Calculated properties

## free-standing graphene sheet with a six-atom vacancy (one ring), N substituted at its 6 edge sites and one H2S molecule on top, in its physisorption well on the way in
r2SCAN+rVV10 results
remark: the molecule can also react with the sheet
maximum atomic displacement Δr_max within the membrane: 0.02 Å
net magnetic moment: 0.00 μB